OFR2 run on tetragonal KCsH2Br4 (I422, No. 97) finished: me* = 0.37 m0
HSE06 run on tetragonal Zn4SSe2Te (I-42m, No. 121) finished: me* = 0.14 m0
r²SCAN+D4 run on orthorhombic GaInRb2H4 (Amm2, No. 38) finished: me* = 0.13 m0
LDA run on orthorhombic CdSrBaAs2 (Cmc2_1, No. 36) finished: me* = 0.11 m0
r²SCAN+D3(BJ) run on BiSbSSe2 (Cm) finished: me* = 0.20 m0
rMGGAC run on hexagonal LiBrF2 (P6_3/mmc, No. 194) finished: me* = 0.91 m0
PBEsol run on monoclinic Ca5SrS6 (C2/m, No. 12) (remark: doubtful) finished: me* = 0.40 m0
r2SCAN run on tetragonal ZnCuAgGeS4 (I-4, No. 82) finished: me* = 0.16 m0
SCAN+rVV10 run on BaZnOTe (P63mc) finished: me* = 0.19 m0
PBEsol run on monoclinic Ge2SSe3 (C2, No. 5) finished: me* = 0.55 m0
WC run on monoclinic V2GaInO8 (C2/m, No. 12) finished: me* = 2.68 m0
AM05 run on tetragonal V2InLuO8 (I-4m2, No. 119) finished: me* = 1.84 m0